First-principles data

* tetragonal SrCaSb (space group P4/nmm): r2SCAN+rVV10 volume 34 Å³/atom
* orthorhombic VOBr$_2$ (space group Imm2): r2SCAN+U spin polarisation of a current along its best direction 0.0 %, largest altermagnetic splitting 0.00 eV, mean altermagnetic splitting 0.000 eV
* orthorhombic CrWCl$_6$ (space group Pmma): r2SCAN+U+rVV10 volume 24 Å³/atom
* cubic FeF$_3$ (space group Pm$\bar{3}$m): DFT (HSE06) band gap of the HSE06 run from which G0W0 starts 5.57 eV